Simulation summary

RbCuS4 in C2/c by r2SCAN meta-GGA => magnetic moment per atom 0.0 Bohr magnetons per atom